DFT results

formula & system & functional & remark & transition level above valence band of monoclinic HfO2 (0/-1) [eV] & transition level below conduction band of monoclinic HfO2 (0/-1) [eV] & transition level above valence band of amorphous SiO2 (0/-1) [eV] & transition level below conduction band of amorphous SiO2 (0/-1) [eV] \\
\hline
interstitial H near the monoclinic HfO$_{2}$(001)/amorphous SiO$_{2}$ interface & within monoclinic HfO$_{2}$ at a distance of 5.6 Å from interface 2, attached to 1 O and 3 Hf in charge states +1 and -1, respectively & DFT-HSE06 & one site in one model; a metastable level; the H stays a proton, with its electrons on the stack's own atoms; its depth differs with its charge; this method missed its lab check & 2.54 & 3.14 & 3.13 & 4.34 \\